Al6N5P (space group No. 8) by PBE -> calculated band gap 0.70 eV
TaSi3C2Ge2 (space group No. 156) by PET-MAD-S 1.6 (machine-learned potential) -> formation energy 0.17 eV per atom
ordered WS1.5Te0.5 (space group No. 44), +0.5% [100] uniaxial strain by rev-vdW-DF2 -> calculated smallest direct gap 0.554 eV
InGa2AlO6 (space group R3), -2% uniaxial strain along [11-20] by MACE-MPA-0+D3(BJ) (machine-learned potential) -> volume 10.1 Å³ per atom
ordered BaZr0.5Ti0.5O3 (space group No. 25), +2.25% shear, axes [001] and [100] by PET-OMat-S (machine-learned potential) (remark: doubtful: the cells may differ in a second way, such as a distortion that only some of them made, so their differences needn't come from the stated change) -> energy relative to the unstrained cell -4.226 meV/atom, shear stress 1.339 GPa
WMo2S6 (space group No. 156), +2% [11-20] uniaxial strain by PET-OMAD-S+D3(BJ) (machine-learned potential) -> volume 16.4 Å³ per atom
Ta3SiC4 (space group No. 215), +1% [001] uniaxial strain by rev-vdW-DF2 -> calculated band gap 0.00 eV
Ge2SiN4 (space group R3m), +1.5% biaxial strain in the (0001) plane by PBE+D3 -> electron effective mass 0.38 electron masses
TaW2Cr2 (space group I4/mmm) by MACE-MPA-0 (machine-learned potential) -> formation energy 0.05 eV per atom
SiCO4 (space group No. 3), -3.6% equibiaxial strain in (010) by r2SCAN+rVV10 -> calculated band gap 7.42 eV
CdP2O6 (cadmium metaphosphate) (space group No. 15) by PBEsol -> calculated band gap 4.11 eV
InGeSbTe4 (space group I-4m2), at 6 GPa by r²SCAN -> calculated band gap 0.00 eV